Simulation summary

| formula | symmetry | method | atomic volume [Å³/atom] |
|---|---|---|---|
| Ga3InN4 | P3m1 | LDA | 12.2 |
| W2MoTiSi5 | Cm | LAK | 14.2 |